Calculated properties

- reactant complex of the gas-phase ligand exchange Sc(Me-amd)Cp2 + AlH3 → ScH(Me-amd)Cp + AlH2Cp, singlet; Me-amd: N,N'-dimethylacetamidinate: ωB97X-D3(BJ) r_Sc–C (bond cleaved in the reaction) 2.46 angstrom, Sc-C Mayer bond order (bond broken by the reaction) 1.89, r_Al–H (bond cleaved in the reaction) 1.65 angstrom, Al-H Mayer bond order (bond broken by the reaction) 0.53, separation of the scandium and hydrogen atoms between which the reaction forms a bond 1.92 angstrom, Mayer bond order (MBO) of the Sc–H bond created during the reaction 0.43
- transition state of the gas-phase protolysis ScCp2Cl + HCl → ScCpCl2 + CpH, singlet-state reaction: ωB97X-D3(BJ) breaking Sc–C bond length 2.52 angstrom, Mayer bond order of the breaking Sc–C bond 1.38, breaking H–Cl bond length 1.53 angstrom, Mayer bond order of the breaking H–Cl bond 0.50, length of the forming Sc–Cl bond 2.58 angstrom, Mayer bond order (MBO) of the Sc–Cl bond being formed 0.55